Simulation summary

We ran r2SCAN on N in place of C close to the boundary between the SiO2 film and the 4H-SiC(11-20) substrate (Δz = 2.4 Å into 4H-SiC from interface 1) (remark: one site in one model; shallow levels aren't counted) and found that its most stable defect charge state at the valence-band edge of 4H-SiC is 1 e and its q(E_F = E_C), 4H-SiC is -1 e.